Simulation summary

1. In4LiRh5 (C2/m): GGA-PBEsol atomic volume 15.6 Å^3/atom
2. Ag2Cu2Te3I2 (P-3m1): r²SCAN+rVV10 calculated band-gap energy 0.00 eV
3. Ti4CuAl11 (I4/mmm): r²SCAN magnetic moment per atom 0.00 μB per atom
4. Fe7GaRh2 (P4/mmm): r²SCAN highest magnetic moment on any atom 3.15 Bohr magnetons, saturation magnetic polarisation J_s 1.90 T, absolute spin polarisation at the Fermi level 51 %, energy of the lowest non-ferromagnetic order relative to the ferromagnetic state 15 meV per magnetic atom
5. O3RuSr (Pnma): GGA-PBEsol calculated minimum direct band gap 0.56 eV
6. Li4Sc3Zr7Ir8Cu3Sn6Sb4 (P2), (10-1) surface: r²SCAN E_vac − E_VBM 3.71 eV
7. CuLiS4SiZn (I-4): r²SCAN bulk modulus K 67 GPa
8. AlScTe3 (Cmc21): r²SCAN calculated minimum direct band gap 1.01 eV
9. Hf2MgN4Ti (P3121), H interstitial (H_{i}): r²SCAN binding energy of a single interstitial H atom -1.81 eV, lattice volume expansion due to a single hydrogen interstitial 4.0 Å³, H-induced change in net cell magnetic moment (one atom added) 0.00 Bohr magnetons
10. AlPd6SiSn (P-6): GGA-PBEsol magnetic moment per atom 0.00 μB per atom
11. C2Ti3Zn (P63/mmc): r²SCAN ρ_calc 5.14 g/cm³, E_compound − E_competing phases 30 meV atom⁻¹, E_coh per atom 5.89 eV per atom, total DOS at the Fermi energy 0.33 per eV per atom
12. CsAg2I3 (P21): r²SCAN+rVV10 rigidity modulus 7 GPa, E 18 GPa